Computed values

When lutetium nitride (LuN) (Fm-3m) is calculated with DFT-r2SCAN, the slope of Eg versus pressure is -21.2 meV/GPa, the calculated volume deformation potential of the band gap aV is 3.95 eV, the calculated direct band gap deformation potential ∂Eg,dir/∂ln V is 4.17 eV and the modulus of hydrostatic compression is 186 GPa. When Ag2HgSiSe2S2 (Fmm2) is calculated with DFT-r2SCAN, the slope of Eg versus pressure is 28.2 meV/GPa, the calculated volume deformation potential of the band gap aV is -1.56 eV, the calculated direct band gap deformation potential ∂Eg,dir/∂ln V is -1.99 eV and the modulus of hydrostatic compression is 55.3 GPa. We ran DFT-r2SCAN on kotoite-type magnesium orthoborate and found that its slope of Eg versus pressure is 68.1 meV/GPa, its calculated volume deformation potential of the band gap aV is -9.17 eV, its calculated direct band gap deformation potential ∂Eg,dir/∂ln V is -9.31 eV and its modulus of hydrostatic compression is 135 GPa. When CHKN2 (P212121) is calculated with r2SCAN+rVV10, the slope of Eg versus pressure is 95.9 meV/GPa, the calculated volume deformation potential of the band gap aV is -2.71 eV, the calculated direct band gap deformation potential ∂Eg,dir/∂ln V is -2.71 eV and the modulus of hydrostatic compression is 28.2 GPa. When CsBeAsO4 (Pna21) is calculated with DFT-r2SCAN, the slope of Eg versus pressure is 64.8 meV/GPa, the calculated volume deformation potential of the band gap aV is -3.55 eV, the calculated direct band gap deformation potential ∂Eg,dir/∂ln V is -3.55 eV and the modulus of hydrostatic compression is 54.8 GPa. When C15H11NO (P-1) is calculated with r2SCAN+rVV10, the slope of Eg versus pressure is -89.4 meV/GPa, the calculated volume deformation potential of the band gap aV is 1.12 eV, the calculated direct band gap deformation potential ∂Eg,dir/∂ln V is 1.12 eV and the modulus of hydrostatic compression is 12.5 GPa. We ran r2SCAN+rVV10 on Cs2PbO2 (P-1) and found that its slope of Eg versus pressure is 12.8 meV/GPa, its calculated volume deformation potential of the band gap aV is -0.27 eV, its calculated direct band gap deformation potential ∂Eg,dir/∂ln V is -0.27 eV and its modulus of hydrostatic compression is 21.3 GPa. We ran r2SCAN+rVV10 on TbFe(CN)6·4H2O (Cmcm) (remark: 4f levels left out; 4f moments left out) and found that its slope of Eg versus pressure is -38.7 meV/GPa, its calculated volume deformation potential of the band gap aV is 1.52 eV, its calculated direct band gap deformation potential ∂Eg,dir/∂ln V is 1.79 eV, its d ln μ/d ln V of the magnetic moment μ is 0.02 and its modulus of hydrostatic compression is 39.3 GPa. When kullerudite (nickel diselenide) is calculated with DFT-r2SCAN, the slope of Eg versus pressure is -33.1 meV/GPa, the calculated volume deformation potential of the band gap aV is 2.56 eV, the calculated direct band gap deformation potential ∂Eg,dir/∂ln V is 1.42 eV, the d ln μ/d ln V of the magnetic moment μ is 0.85 and the modulus of hydrostatic compression is 77.5 GPa. When SrVTeO6 (P-31c) is calculated with DFT-r2SCAN, the slope of Eg versus pressure is -2.3 meV/GPa, the calculated volume deformation potential of the band gap aV is 0.21 eV, the calculated direct band gap deformation potential ∂Eg,dir/∂ln V is 0.20 eV, the d ln μ/d ln V of the magnetic moment μ is 0.18 and the modulus of hydrostatic compression is 92.3 GPa. When beta-Li3N (P63/mmc) is calculated with DFT-r2SCAN, the slope of Eg versus pressure is 0.9 meV/GPa, the calculated volume deformation potential of the band gap aV is -0.07 eV, the calculated direct band gap deformation potential ∂Eg,dir/∂ln V is -0.42 eV and the modulus of hydrostatic compression is 71.4 GPa. When C12H22Si2 (P21/c) is calculated with r2SCAN+rVV10, the slope of Eg versus pressure is -89.2 meV/GPa, the calculated volume deformation potential of the band gap aV is 0.80 eV, the calculated direct band gap deformation potential ∂Eg,dir/∂ln V is 0.56 eV and the modulus of hydrostatic compression is 9.0 GPa.